rhombohedral Ba2Ni2Rh (space group R-3m), (11-20)-oriented surface, 8.5 Å slab
functional: v2-sregTM
work function φ: 2.54 eV